Formula & Case & Method & Remark & Highest energy on the proposed pathway, relative to the vapor-phase reactant [eV] \\
\hline
bond-breaking step MoF$_6$* → MoF$_5$* + F* on fluorine-precovered molybdenum (110), 7.1 F nm⁻² & slab cell with a surface area of 1.12 nm² & RPBE//rev-vdW-DF2 & the layer rearranges into a higher form than its reference, and a lower one may exist; no saddle, as the path falls straight to the products; further bonds break past the saddle & 0.14 \\